[RPBE] Mo diffusion along the coincidence interface of Ru(0001) with Ta-terminated WC-type TaN(0001), commensurate 16:13 interface supercell, rotated 13.9°, TaN strained 2.2%/2.2% (remark: the same calculation in r2SCAN missed its lab check; an idealized interface; metastable, as the host can rebuild around the defect): sum of migration energy along [2-1-10] and any defect formation energy = 3.92 eV, sum of migration energy along [01-10] and any defect formation energy = 3.92 eV, activation energy in the easiest direction minus the bulk value = -0.97 eV, effective boundary activation energy with segregation, Q_gb + E_seg, minus the bulk activation energy (lowest-Q direction) = -1.08 eV
[RPBE] diffusion of H atoms along the Σ5 (310) symmetric tilt grain boundary ([001] tilt axis) in bcc Mo (remark: the same calculation in r2SCAN missed its lab check): sum of migration energy along [001] and any defect formation energy = 0.39 eV, sum of migration energy along [1-30] and any defect formation energy = 0.42 eV, activation energy in the easiest direction minus the bulk value = 0.23 eV, effective boundary activation energy with segregation, Q_gb + E_seg, minus the bulk activation energy (lowest-Q direction) = -0.51 eV
[DFT (PBEsol)] Ta diffusion along the Σ13 (31-40)[0001] symmetric tilt grain boundary in hcp Ru (remark: the same calculation in r2SCAN missed its lab check): sum of migration energy along [0001] and any defect formation energy = 3.50 eV, sum of migration energy along [5-720] and any defect formation energy = 3.82 eV
[RPBE] Pt diffusion along the Σ5 (210)[001] symmetric tilt grain boundary in fcc Ir (remark: the same calculation in r2SCAN missed its lab check): sum of migration energy along [001] and any defect formation energy = 2.82 eV, sum of migration energy along [1-20] and any defect formation energy = 2.95 eV, activation energy in the easiest direction minus the bulk value = -1.08 eV, effective boundary activation energy with segregation, Q_gb + E_seg, minus the bulk activation energy (lowest-Q direction) = -1.56 eV
[DFT (PBEsol)] C migration along the Σ9 (221)[1-10] symmetrical tilt grain boundary in fcc Cu (remark: the same calculation in r2SCAN missed its lab check): sum of migration energy along [1-10] and any defect formation energy = 0.37 eV, sum of migration energy along [11-4] and any defect formation energy = 1.24 eV, activation energy in the easiest direction minus the bulk value = -0.82 eV, effective boundary activation energy with segregation, Q_gb + E_seg, minus the bulk activation energy (lowest-Q direction) = -1.57 eV
[RPBE] Zn diffusion along the coincidence interface of Rh(111) with N-terminated TiN(111), matched at 16:13 surface cells, rotated by 13.9°, TiN strained by -0.4% and -0.4% (remark: the same calculation in r2SCAN missed its lab check; an idealized interface): sum of migration energy along [-101] and any defect formation energy = 1.73 eV, sum of migration energy along [1-21] and any defect formation energy = 1.73 eV, activation energy in the easiest direction minus the bulk value = -1.51 eV, effective boundary activation energy with segregation, Q_gb + E_seg, minus the bulk activation energy (lowest-Q direction) = -1.88 eV
[DFT (PBEsol)] Ta diffusion along the coincidence interface of Mo(001) with TiN(001), commensurate 8:9 interface supercell, rotated 45°, TiN strained -0.7%/-0.7% (remark: the same calculation in r2SCAN missed its lab check; an idealized interface): sum of migration energy along [010] and any defect formation energy = 2.82 eV, sum of migration energy along [-100] and any defect formation energy = 2.82 eV
[DFT (PBEsol)] grain boundary diffusion of Pt along the Σ5 (310)[001] symmetric tilt grain boundary in fcc Rh (remark: the same calculation in r2SCAN missed its lab check; may depend on the cell's width): sum of migration energy along [001] and any defect formation energy = 1.68 eV, activation energy in the easiest direction minus the bulk value = -2.29 eV, effective boundary activation energy with segregation, Q_gb + E_seg, minus the bulk activation energy (lowest-Q direction) = -2.49 eV
[r2SCAN meta-GGA] migration of bismuth in the plane of the coincidence interface between Cu(111) and the Ti-terminated (111) face of TiN, commensurate 4:3 interface supercell, rotated 30°, TiN strained -2.4%/-2.4% (remark: this method missed its lab check; an idealized interface): sum of migration energy along [-101] and any defect formation energy = 0.87 eV, sum of migration energy along [1-21] and any defect formation energy = 0.87 eV, activation energy in the easiest direction minus the bulk value = -0.59 eV, effective boundary activation energy with segregation, Q_gb + E_seg, minus the bulk activation energy (lowest-Q direction) = -0.99 eV
[r2SCAN meta-GGA] F diffusion along the coincidence interface of Ir(111) with Ti-terminated TiN(111), matched at 16:13 surface cells, rotated by 13.9°, TiN strained by 0.8% and 0.8% (remark: this method missed its lab check; an idealized interface): sum of migration energy along [-101] and any defect formation energy = 2.22 eV, sum of migration energy along [1-21] and any defect formation energy = 2.22 eV
[RPBE] diffusion of fluorine along the Σ3 (112)[1-10] symmetrical tilt grain boundary in face-centered cubic aluminum (remark: the same calculation in r2SCAN missed its lab check): sum of migration energy along [1-10] and any defect formation energy = 0.23 eV, sum of migration energy along [11-1] and any defect formation energy = 0.64 eV, activation energy in the easiest direction minus the bulk value = -0.49 eV, effective boundary activation energy with segregation, Q_gb + E_seg, minus the bulk activation energy (lowest-Q direction) = -0.96 eV
[RPBE] diffusion of O along the Cu(111)–Ru(0001) coincidence boundary, commensurate 13:12 supercell, rotated 16.1°, with Ru strained -2.7%/-2.7% (remark: the same calculation in r2SCAN missed its lab check; an idealized interface; metastable, as the host can rebuild around the defect): sum of migration energy along [-101] and any defect formation energy = 0.91 eV, sum of migration energy along [1-21] and any defect formation energy = 0.91 eV, activation energy in the easiest direction minus the bulk value = 0.45 eV, effective boundary activation energy with segregation, Q_gb + E_seg, minus the bulk activation energy (lowest-Q direction) = -0.41 eV
[DFT (PBEsol)] Au diffusion along the coincidence-site-lattice interface between Rh(111) and Al-terminated α-Al2O3(0001), commensurate 3:1 interface supercell, rotated 30°, Al2O3 strained -2.2%/-2.2% (remark: the same calculation in r2SCAN missed its lab check; an idealized interface; the cell's two interfaces act on each other across the thin layer): sum of migration energy along [-101] and any defect formation energy = 2.73 eV, sum of migration energy along [1-21] and any defect formation energy = 2.73 eV, activation energy in the easiest direction minus the bulk value = -1.08 eV, effective boundary activation energy with segregation, Q_gb + E_seg, minus the bulk activation energy (lowest-Q direction) = -1.32 eV
[DFT (PBEsol)] B migration along the Σ9 (221)[1-10] symmetric tilt GB of bcc W (remark: the same calculation in r2SCAN missed its lab check): sum of migration energy along [1-10] and any defect formation energy = 1.42 eV, sum of migration energy along [11-4] and any defect formation energy = 2.50 eV, activation energy in the easiest direction minus the bulk value = -0.18 eV, effective boundary activation energy with segregation, Q_gb + E_seg, minus the bulk activation energy (lowest-Q direction) = -3.74 eV
[r2SCAN meta-GGA] Co diffusion along the coincidence interface of Cu(111) with O-terminated α-quartz SiO2(0001), matched at 4:1 surface cells, rotated by 0°, SiO2 strained by 2.8% and 2.8% (remark: this method missed its lab check; an idealized interface; may depend on the cell's width): sum of migration energy along [-101] and any defect formation energy = 1.01 eV, activation energy in the easiest direction minus the bulk value = -0.97 eV, effective boundary activation energy with segregation, Q_gb + E_seg, minus the bulk activation energy (lowest-Q direction) = -1.32 eV